Simulation summary

1. (0001)-oriented β-Si3N4 with surface concentrations of 6.0 × 10¹⁴ NH2/cm² and 6.0 × 10¹⁴ NH/cm², Si atom (bonded to 2 H and 2 I, and to N of the surface) of intact adsorbed SiH2I2, adsorbate coverage of 0.67 per nm²: r2SCAN ΔSCF on r2SCAN+rVV10 geometries (remark: not checked against measurements) chemical shift of the silicon 2p3/2 binding energy relative to Si with 2 H and 2 I neighbours in SiH2I2 vapour -2.79 eV, Si 2p3/2 core-level shift excluding final-state screening (vs. Si coordinated to 2 H and 2 I in SiH2I2 gas) -1.70 eV, final-state component of the Si 2p3/2 CLS vs Si bonded to 2 H and 2 I in SiH2I2(g) -1.09 eV
2. Mo4 cluster adsorbed on monolayer WS2, adsorption only, no surface reaction: HSE06+D3(BJ)//r2SCAN+rVV10 (remark: the same calculation in r2SCAN+rVV10 missed its lab check; the flat form isn't level) energy of the heaped or upright form less the flat-lying form -0.19 eV
3. restructured surface of fluorine-containing amorphous Al2O3 following exchange of 5.4 oxygen atoms per nm² for 2 F apiece, removal of one surface atom as AlF3(g), surface area of 1.11 nm² per cell: RPBE//r2SCAN+rVV10 (remark: not checked against measurements; a rebuilt layer, which a real surface needn't reach; an upper bound; one patch of a glass that a learned potential made) lowest removal energy found among the sites, with any ligands supplied by the surface 1.77 eV
4. aluminum nitride (AlN) (#186), Zn substituting for Al at the I1 intrinsic stacking fault on (0001), in the q = -1 charge state: PBEsol on r2SCAN geometries (remark: not checked against measurements) dopant segregation energy at the site closest to the fault plane, taken from the side of the polar fault with the lower dopant energy, negative values meaning segregation is favored 0.175 eV, minimum segregation energy over sites near the planar fault, for the side of the polar fault on which the defect has the lower energy, negative if bound to the fault -0.025 eV
5. monoclinic zirconia, Fe substituting for Zr, charge 0, spin 2, about C1 symmetry, nucleus: Fe with 6 O at 1.82 to 2.31 Å, part of the defect and with the most spin: HSE (remark: transition-metal guests' couplings missed their lab check; the ground state is unsure; the orbital term is left out, and may be large) ⁵⁷Fe hyperfine principal value of smallest magnitude -9.55 MHz, intermediate-magnitude eigenvalue of the iron-57 hyperfine A-tensor -17.7 MHz, ⁵⁷Fe hyperfine A-tensor principal value (largest in magnitude) -18.9 MHz, core polarisation contribution to the ⁵⁷Fe Fermi contact coupling -32.2 MHz
6. amorphous SiO2 with 4.1 OH per nm², surface O atom (bonded to 2 Si, and to Al of the adsorbate; 1.0 Å below the adsorbate-free surface's top heavy atom) beside reacted AlHMe2 (split into C2H6Al (on O) and H (on Si)), coverage 0.69 per nm²: r2SCAN+rVV10 (remark: one small patch, and a learned potential made the glass; the surface is metastable, as it has a lower form; other products may be lower) smallest bond length d(O–Si) 1.68 angstrom, length of the longest oxygen–silicon bond 1.70 angstrom, surface–adsorbate O–Al bond length 2.09 angstrom
7. the gas-phase dissociative ionization e⁻ + SiH2Me → SiHMe + H⁺ + 2 e⁻: CCSD(T)//ωB97X-D3(BJ) (remark: not checked against measurements) thermochemical threshold at 0 K 16.46 eV
8. conversion of the ring species cyclo[CH2CH2CH2CH2CH2]* to cyclo[CH2CH2CH2CH2CH]* with release of H* onto Rh(211): harmonic transition-state theory on RPBE//rev-vdW-DF2 log10 of the reverse reaction rate per site in s⁻¹ at unit coverages and 300 °C 6.4, reactive sticking coefficient at 300 °C (log10) -10.7
9. amorphous InGaZnO4 of low density (4.75 g/cm³), 14 non-hydroxyl O atoms (those within 4 Å of the defect) at an O vacancy holding two H (charge +2; as one H on metal and a hydroxyl; the missing O was bonded to 2 In and 1 Zn; nearest metals In at 2.0 Å, Zn at 2.5 Å, Zn at 2.8 Å, Zn at 3.7 Å and Ga at 4.0 Å): r²SCAN (remark: not checked against measurements; a learned potential made the glass; includes a lasting rearrangement of the glass; without the cell's charged background, about 0.2 eV higher per unit of positive charge) site-averaged initial-state O 1s CLBE shift relative to the same sites without the defect 0.24 eV
10. gas-phase reaction PbH4 → PbH3 + H: ωB97M(2)//PBE0-D3(BJ) BDE_298 282.5 kJ mol⁻¹
11. the reaction CH2OH* → CH2* + OH* on Si/Ti-terminated Ti5Si3(0001): harmonic transition-state theory on rev-vdW-DF2 (remark: this method missed its lab check on barriers; the program warned about an electronic state) log₁₀ of the forward rate constant k_f (s⁻¹) at 200 °C 12.1, log₁₀ of the forward rate constant k_f (s⁻¹) at 300 °C 12.3, log₁₀ of the forward rate constant k_f (s⁻¹) at 400 °C 12.4, log10 of the reverse reaction rate per site in s⁻¹ at unit coverages and 300 °C -7.7
12. P21/c HfO2 with 3.12% of the cations replaced by Ba, charge-balanced by O vacancies at 1.56% site concentration, zero stress, one Hf31BaO63 special quasirandom structure (SQS): r2SCAN+rVV10 (remark: not checked against measurements) smallest pseudocubic lattice constant 5.090 angstrom, second-longest pseudocubic lattice parameter 5.212 angstrom, maximum pseudocubic lattice parameter 5.265 angstrom
13. additional Sr atom in organosilicate glass (SiCOH) with a 25% fraction of CH2 bridging groups, charge state +2, E_F at midgap, averaged over the lowest-energy site of each cell: r2SCAN+rVV10 on r2SCAN geometries (remark: not checked against measurements; the glass is a bond-switching model) insertion energy relative to bulk Sr -1.38 eV, solution energy referenced to the isolated Sr atom -3.35 eV
14. GaN (P63mc) at a doping level of 2.7×10²¹ cm⁻³ (6.25% substitution of N by O), periodically repeated neutral dopants, lattice constants fixed at the undoped r2SCAN values, no SOC: r²SCAN (remark: the same calculation in HSE06 missed its lab check) theoretical doped-minus-undoped band gap difference using the host-like band edges -0.326 eV
15. TiN(111), with a full layer of O in the places of the next N, surface N atom (bonded to 6 Ti; 2.2 Å below the surface's top heavy atom; one of 12 alike): r2SCAN ΔSCF on r2SCAN+rVV10 geometries (remark: its lab check passed, but had no case like this; an idealized termination) N 1s core-level binding energy relative to E_F (calibrated against one experimental peak) 397.15 eV, N 1s binding energy shift relative to the substrate peak -0.07 eV, N 1s initial-state shift vs. the substrate line -0.09 eV, final-state contribution to the N 1s core-level shift relative to the substrate peak 0.02 eV
16. clean Cu(100), reaction BuSH → SBu* + H* (by S-H scission; BuSH = butanethiol), 1.01 nm² surface unit cell, gas-phase pressure of 10 Pa: transition-state theory on optB88-vdW//r2SCAN+rVV10 (remark: r2SCAN+rVV10 missed its lab check on sticking probabilities) k_B T² d ln k/dT for the reaction from the adsorbed state at 250 °C 0.38 eV, base-10 logarithm of the unimolecular rate constant from the adsorbed state in s⁻¹ at 250 °C 9.5, log k_b (base 10, backward reaction, s⁻¹) at 250 °C 1.5, log10 of the reaction probability per impingement at T = 250 °C 0.0
17. Mo(110) slab with a p(2×1) array of O adatoms in threefold-coordinated hollows (½ monolayer), C atom (bonded to H and 2 C, and to Mo of the surface) of intact adsorbed (benzene)(1,3-cyclohexadiene)ruthenium, adsorbate coverage of 0.89 per nm²: r2SCAN on r2SCAN+rVV10 geometries (remark: partly dissociated, with a bond stretched by over 18%; at best metastable, as a reacted form is lower) initial-state Bader charge of C (no core hole) -0.22 e, atoms-in-molecules (AIM) charge on C with the core vacancy present and its charge counted -1.22 e, adsorbate Bader electron gain in the core-hole state (overstates charge transfer) 0.84
18. clean vicinal Si(001)-2×1 with rebonded SB steps, reaction AsH2C(CH3)3(g) → AsHC(CH3)3* + H* (dissociative adsorption) at the two atoms of the upper terrace's last dimer (bare Si and bare Si), A = 4.73 nm² per surface cell: r2SCAN+rVV10 (remark: not checked against measurements; a bare dimer is flat rather than buckled in some state; other bonds change too; the steps were kept buckled, though a level form with spins is lower in some methods) binding energy before reaction (negative if bound) -1.64 eV
19. gas-phase protolysis Ir(MeCp)(chd) + CH3OH → Ir(CH3O)(chd) + MeCpH, MeCpH: 1-methylcyclopentadiene, chd: 1,3-cyclohexadiene: ωB97M-V//ωB97X-D3(BJ) (remark: this method missed its lab check on activation energies; the saddle lies below the separated products) enthalpy of the singlet transition state relative to the separated reactants at 298 K 146.6 kJ mol⁻¹
20. Ir2 cluster adsorbed on monolayer WSe2, lowest-energy isomer identified, without surface reaction: HSE06+D3(BJ)//r2SCAN+rVV10 (remark: the same calculation in r2SCAN+rVV10 missed its lab check; rests on an intact structure that is metastable against reacting with the surface; its magnetic state differs between methods) island binding energy per atom with respect to well-separated adatoms (> 0 if bound) 0.47 eV, energy to remove one atom from the cluster as an isolated adatom 0.94 eV, cohesive energy per atom of the adsorbed cluster, including its bonding to the surface, vs. free atoms (positive = bound) 3.02 eV
21. amorphous HfO2 with 6.7 OH per nm², reaction O-H* + HfCp2Cl2 → O-Hf(C5H5)Cl2* + CpH (HfCp2Cl2 = dichlorobis(cyclopentadienyl)hafnium) at a full inhibitor layer of (dimethylamino)trimethylsilane (bound by SiMe3(NMe2) + H* → SiC3H9* + C2H7N; 2.5 per nm²), 1.19 nm² cell: ωB97M-V//r2SCAN+rVV10 (remark: not checked against measurements; from a constrained structure, not a true saddle; one patch of a glass that a learned potential made) ΔE‡ relative to the separated reactants 1.88 eV, activation energy E_a referenced to the adsorbed state 2.82 eV, ΔE_TS = E_TS(with inhibitor) − E_TS(without inhibitor), best site on each surface 2.54 eV
22. α-quartz germanium dioxide (#152), H_i migration, path: the lowest for long-range travel, charge +1: HSE (remark: not checked against measurements) E_mig 0.36 eV
23. trinickel boride (Ni3B) (#62), geometry optimized at the r²SCAN level, axis convention c < a < b: LAK + Boltzmann transport with a constant relaxation time (remark: the same calculation in r2SCAN missed its lab check on Hall coefficients for a constant mean free path; a component's sign depends on the scattering that is assumed) weak-field ordinary Hall coefficient at 295 K with the magnetic field along the a axis 0.208 ×10⁻¹⁰ m³/C, ordinary R_H (B ∥ b, B → 0, 295 K) -0.441 ×10⁻¹⁰ m³/C, 295 K low-field ordinary Hall coefficient (B along c, electrons negative, holes positive) -2.05 ×10⁻¹⁰ m³/C, orientation-averaged normal Hall coefficient at 295 K (low field, negative for n-type conduction) -0.761 ×10⁻¹⁰ m³/C
24. gaseous diethylselenium (SeEt2), C atom (bonded to 2 H, C and Se; one of 2 alike), isolated molecule: r2SCAN+rVV10 bonded C–H distance 1.09 angstrom, interatomic distance between bonded C atoms 1.52 angstrom, bonded C–Se distance 1.96 angstrom
25. the reaction C2H5* → C2H4* + H* on Al-terminated θ-CuAl2(001) precovered with 10.9 O per nm², 1.46 nm² cell: rev-vdW-DF2 (remark: this method missed its lab check on clean surfaces' barriers; the surface itself rearranges; the layer rearranges into a higher form than its reference, and a lower one may exist; the layer has a lower arrangement that the search missed; may include a further rebuilding of the surface) reverse activation energy relative to the separately adsorbed products 0.57 eV
26. gaseous W(OMe)3, name: trimethoxotungsten: ωB97M-V//ωB97X-D3(BJ) weight of W-centered 5d orbitals in the relaxed anion's excess-electron orbital 46 %, weight of W-centered 6s orbitals in the relaxed anion's excess-electron orbital 42 %, portion of the geometry-optimised anion's extra-electron orbital falling outside the shells occupied in the free atoms 6 %, r_rms of the extra electron's orbital in the relaxed anion 2.2 angstrom
27. wurtzite gallium nitride, Mo substituting for Ga, most stable configuration of each charge state: DD-r2SCAN (remark: not checked against measurements) lowest principal value of the elastic dipole tensor for q = +3, E_F = E_VBM (positive = expansive) 2.5 eV, intermediate principal value of the elastic dipole tensor (positive = expansive) for charge state +3, Fermi level at the VBM 13.9 eV, elastic dipole tensor, max. principal value (q = +3, E_F at VBM, > 0 for expansion) 13.9 eV
28. the gas-phase dissociative electron attachment e⁻ + ZrF(OH)2 → ZrF(OH) + OH⁻: PBE0-D3(BJ)//ωB97X-D3(BJ) (remark: not checked against measurements; a ground state's spin is unsure) thermochemical threshold at 0 K 4.00 eV
29. an isolated pair of neutral La and Ir atoms, lowest electronic state found, the interaction energy over the bare nuclei's repulsion: scalar-relativistic r2SCAN (remark: not checked against measurements) screening function φ(0.4 Å) 0.0573, screening function φ(0.45 Å) 0.0449, screening function φ(0.5 Å) 0.0360, screening function φ(0.6 Å) 0.0238, screening function φ(0.7 Å) 0.0158, screening function φ(0.8 Å) 0.0108
30. free pair of neutral gallium and tantalum atoms, sign convention: + for a positive Ta end, state: lowest found: scalar-relativistic r2SCAN dipole moment at R = 0.8 Å 4.47 D, dipole moment at R = 0.9 Å 5.23 D, dipole moment at R = 1 Å 5.08 D, dipole moment at R = 1.1 Å 4.81 D, dipole moment at R = 1.2 Å 4.51 D, dipole moment at R = 1.3 Å 2.83 D
31. splitting of chemisorbed HCN into adsorbed CH and a nitrogen adatom on Si-terminated NbSi2(10-12): optB88-vdW//rev-vdW-DF2 (remark: not checked against measurements; the surface itself rearranges) ΔE_r (each adsorbed species calculated separately) -0.79 eV
32. the first transition state in the aqueous cleavage of the Si-C bond of Si(OSiH3)(OH)2-CH3 (a cluster model of a low-k organosilicate) by F⁻, 3 further explicit waters, etchant at 1 mol/L, associative path; at this point: Si-F forms: B3LYP-D4/C-PCM Si(central)–C(leaving) bond length 1.855 angstrom, magnitude of the imaginary vibrational frequency 148 1/cm, interatomic distance r(Si-F) for the developing bond 2.282 angstrom, angle between the incoming and leaving groups at the reaction center 84 deg